Crystal; Space group; Case; Functional; Mean density of states in a window of roughly ±0.2 eV centred on EF [states/eV per atom]; Elastic strain energy [meV atom⁻¹]; Uniaxial tensile stress (negative in compression) [GPa]
TiTaMo4; Amm2; +1.6% uniaxial strain along [001]; DFT-PBE; 0.654; 2.800; 3.375